According to rev-vdW-DF2, COOH(ads) on Ir(111) has a closest O(ads)–Ir(surf) contact of 2.15 angstrom, a closest C(ads)–Ir(surf) contact of 1.99 angstrom, a max. O-C bond length (adsorbate) of 1.33 angstrom and an O-H bond length of the adsorbed species of 0.98 angstrom.